Formula	Space group	System	Method	Remark	Result
tetragonal Ba2SrRuO6	I4/m, tetragonal	-	DFT (r2SCAN)	-	formation energy -2.35 eV per atom
trigonal In2VTe4	P-3m1, trigonal	for T = 600 K	r2SCAN+rVV10	-	frequency below which heat is carried (50%) 32 cm-1; frequency below which heat is carried (90%) 69 cm-1
scheelite scandium vanadate	-	valence-band holes	HSE06 + spin-orbit coupling	-	Seebeck coefficient at 600 K (doping 1e+18 per cm³) 816 μV/K; Seebeck coefficient at 600 K (doping 1e+19 per cm³) 617 μV/K; Seebeck coefficient at 600 K (doping 1e+20 per cm³) 419 μV/K; Seebeck coefficient at 600 K (doping 1e+21 per cm³) 224 μV/K
rhombohedral CaLaBiTe	R3m, rhombohedral	valence-band holes	r2SCAN + spin-orbit coupling	The undoped crystal's own electrons and holes change the coefficient by 10 μV/K or more up to 10¹⁹ per cm³ at 300 K, up to 10¹⁹ at 600 K and up to 10²⁰ at 900 K, and the second set's often at heavier doping and lower temperature too. Those values, of which some even have their sign reversed, hang on the gap, and on giving electrons and holes the same relaxation time. r2SCAN usually makes a gap too narrow. HSE06 gives these bands a gap of 0.14 eV	highest power factor over relaxation time (300 K) 3.5 ×10¹⁰ W/(m K² s); highest power factor over relaxation time (600 K) 11 ×10¹⁰ W/(m K² s); highest power factor over relaxation time (900 K) 21 ×10¹⁰ W/(m K² s)